crystal & symmetry & case & functional & result \\
\hline
PtLaSi & I4$_1$md & - & PBEsol & lowest optical phonon frequency at Γ (imaginary shown as negative) 66.91 1/cm \\
ZnMg$_3$Si$_2$O$_8$ & Cm & - & MACE-MPA-0 (machine-learned potential) & lowest optical phonon frequency at Γ (imaginary shown as negative) 69.28 1/cm \\
Zn$_3$CuSc$_3$Si$_2$ & P$\bar{6}$2m & - & PBEsol & lowest optical phonon frequency at Γ (imaginary shown as negative) 133.9 1/cm; phonon resistivity ρ$_{ph}$ perpendicular to c at T = 300 K 29.10 micro-ohm cm; ρ$_{ph}$(300 K) along c 18.91 micro-ohm cm; λ 0.153; 300 K electron mean free path 12.16 nm \\
AlCo$_2$Si & Fm$\bar{3}$m & -0.8% biaxial strain in the (110) plane & r2SCAN & lowest optical phonon frequency at Γ (imaginary shown as negative) 252.0 1/cm \\